Computed values

| formula | symmetry | functional | result | expt. |
|---|---|---|---|---|
| C$_9$H$_{14}$Cl$_4$ | P$\bar{1}$, triclinic | r²SCAN+rVV10 shifted to the HSE06 gap | zero-frequency electronic refractive index 1.68; electronic part of the relative permittivity (ε$_{el}$) 2.82; n(589 nm) 1.70; optical birefringence (λ → ∞) 0.077; birefringence value (Δn) at λ = 589 nm 0.082; V$_d$ 58 | - |
| dugganite-type Pb$_3$Zn$_3$V$_2$TeO$_{14}$ | - | r²SCAN shifted to the HSE06 gap | zero-frequency electronic refractive index 2.04; electronic part of the relative permittivity (ε$_{el}$) 4.17; n(589 nm) 2.10; optical birefringence (λ → ∞) 0.009; birefringence value (Δn) at λ = 589 nm 0.010; V$_d$ 26 | Pb3Zn3V2TeO14 (cheremnykhite): refractive index 1.986 (at 589 nm, least principal value) |
| cesium rubidium gold phosphide (CsRbAu$_4$P$_2$) | I$\bar{4}$m2, tetragonal | r²SCAN+rVV10 shifted to the HSE06 gap | zero-frequency electronic refractive index 3.02; electronic part of the relative permittivity (ε$_{el}$) 9.11; n(589 nm) 4.59; optical birefringence (λ → ∞) 0.443; birefringence value (Δn) at λ = 589 nm 2.270; direct absorption edge (α = 1 μm⁻¹) 1.44 eV | - |
| W3MoSe4S4 | P3m1 | r²SCAN shifted to the HSE06 gap+SOC | zero-frequency electronic refractive index 3.45; electronic part of the relative permittivity (ε$_{el}$) 11.9; n(589 nm) 4.24; optical birefringence (λ → ∞) 0.732; birefringence value (Δn) at λ = 589 nm 1.455; direct absorption edge (α = 1 μm⁻¹) 1.73 eV | - |
| CoPO$_4$·H$_2$O | C2/c, monoclinic | r²SCAN+U shifted to the HSE06 gap | zero-frequency electronic refractive index 1.92; electronic part of the relative permittivity (ε$_{el}$) 3.69; n(589 nm) 2.09; optical birefringence (λ → ∞) 0.482; birefringence value (Δn) at λ = 589 nm 0.717; V$_d$ 4.7 | - |
| Pb$_2$In$_2$Si$_2$O$_9$ | Pna2$_1$, orthorhombic | r²SCAN shifted to the HSE06 gap | zero-frequency electronic refractive index 1.92; electronic part of the relative permittivity (ε$_{el}$) 3.69; n(589 nm) 1.96; optical birefringence (λ → ∞) 0.027; birefringence value (Δn) at λ = 589 nm 0.028; V$_d$ 31 | - |
| Ca$_3$C$_3$Br$_2$ | Cmcm, orthorhombic | r²SCAN shifted to the HSE06 gap | zero-frequency electronic refractive index 2.24; electronic part of the relative permittivity (ε$_{el}$) 5.02; n(589 nm) 2.58; optical birefringence (λ → ∞) 0.564; birefringence value (Δn) at λ = 589 nm 1.177; direct absorption edge (α = 1 μm⁻¹) 2.14 eV | - |
| strontium lutetium iridium oxide (Sr$_3$LuIrO$_6$) | R$\bar{3}$c, rhombohedral | r²SCAN shifted to the HSE06 gap | zero-frequency electronic refractive index 2.08; electronic part of the relative permittivity (ε$_{el}$) 4.34; n(589 nm) 2.14; optical birefringence (λ → ∞) 0.136; birefringence value (Δn) at λ = 589 nm 0.158; V$_d$ 26 | - |